At the r²SCAN level, an O atom (neighbours Zn at 1.92 Å (which has 4 O), In at 2.09 Å (5 O), In at 2.13 Å (5 O); 2.6 Å from the defect) at an O vacancy (charge +1; the missing O was bonded to 2 In, 1 Ga and 1 Zn; nearest metals In at 1.8 Å, In at 2.1 Å, Ga at 2.1 Å, Zn at 2.7 Å and In at 3.1 Å) in amorphous InGaZnO4 (remark: not checked against measurements; a learned potential made the glass) shows a ¹⁷O Fermi contact term of -81.0 MHz, a smallest-magnitude ¹⁷O A-tensor principal component of -71.0 MHz, a principal value of A(¹⁷O) with the second-largest magnitude of -72.0 MHz and a largest-magnitude principal value of the ¹⁷O hyperfine tensor of -100 MHz.